PBE predicts that a (11-20)-oriented surface of Ba2PCl in R-3m (4.6 Å film) has an E_vac − E_CBM of 0.51 eV. revPBE predicts that a (001)-oriented surface of galena (PbS) (17.7 Å film) has an E_vac − E_CBM of 3.23 eV. In experiments on PbS (Fm-3m), the electron affinity is 4.6 eV (300 K).